When the (010) BaSrCuO<sub>3</sub> surface (space group Imm2, #44) (thickness t = 8.0 Å) is calculated with DFT-PBE, the IP is 2.9 eV.
We ran PBE+D3(BJ) on the (100) LaTeF surface (space group P4/nmm, #129) (thickness t = 4.3 Å) and found that its IP is 5.4 eV.
We ran PW91 on the (010) monoclinic copper germanium sulfide surface (space group Cc, #9) (thickness t = 11.1 Å) and found that its IP is 5.1 eV.
When a 2D sheet of Hf<sub>2</sub>ZrSe<sub>6</sub> (space group C2/m, #12) (N = 2 layers) is calculated with PBE+D3(BJ), the IP is 5.5 eV.
When the (010) Al<sub>6</sub>P<sub>2</sub>As<sub>3</sub>Sb surface (space group Cm, #8) (thickness t = 18.2 Å) is calculated with PW91, the IP is 5.1 eV.
We ran DFT-PBEsol on the (11-20) ordered Mg<sub>0.5</sub>Cd<sub>0.5</sub>S<sub>0.5</sub>Se<sub>0.5</sub> surface (space group P3m1, #156) (thickness t = 10.4 Å) and found that its IP is 6.0 eV.
When the (001) Li<sub>4</sub>NF surface (space group I4<sub>1</sub>/a, #88) (thickness t = 4.9 Å) is calculated with LAK, the IP is 2.6 eV.
When the (100) surface of SiSn (space group Ama2) (6.3 Å film, hydrogen-capped) is calculated with DFT-PBEsol, the IP is 4.8 eV.